monoclinic Sc₅AsTe₅ (C2/m, no. 12)
functional: r2SCAN+rVV10
average volume per atom: 26.0 A^3/atom

hexagonal Sc₄Mo₅C₉ (P6̄m2, no. 187)
functional: r²SCAN
net magnetic moment μ: 0.00 μB/atom

hexagonal Cs₃AgZnGaSb₃ (P6̄, no. 174)
functional: r2SCAN+rVV10
rigidity modulus: 18 GPa
modulus of elasticity in tension: 45 GPa

orthorhombic yttrium scandate (YScO₃) (Pnma, no. 62)
functional: HSE
theoretical minimum direct energy gap: 6.33 eV
theoretical electronic band gap E_g with SOC included: 6.33 eV
measured: YScO3 (phase not stated): band gap = 5.8 eV (film, co-sputtered on Ge)

rhombohedral Be₄Al₃Si₅C₇N₃ (R3m, no. 160)
functional: r2SCAN+rVV10
average volume per atom: 9.4 A^3/atom

cubic Pd₂ZnAl (Fm3̄m, no. 225)
functional: r²SCAN
net magnetic moment μ: 0.00 μB/atom

orthorhombic Na₄GaAlTa₂O₁₀ (Pmc2₁, no. 26), (010) facet
functional: r²SCAN
specific surface energy: 1.15 J m⁻²

monoclinic Ga₄GeTe₄ (Cc, no. 9)
functional: r2SCANh
theoretical E_gap: 1.58 eV